Calculated properties

| Crystal | Functional | Remark | Log10 of the forward rate constant in s⁻¹ (200 °C) | Log10 of the forward rate constant in s⁻¹ (300 °C) | Log10 of the forward rate constant in s⁻¹ (400 °C) | Log10 of the backward rate constant in s⁻¹ (300 °C, per site at unit coverages) |
|---|---|---|---|---|---|---|
| the reaction BHF* → BF* + H* on Rh(211) | harmonic transition-state theory on optB88-vdW//rev-vdW-DF2 | the same calculation in rev-vdW-DF2 missed its lab check on barriers; the saddle is mainly another motion than the bond's breaking | 12.5 | 12.5 | 12.6 | 1.1 |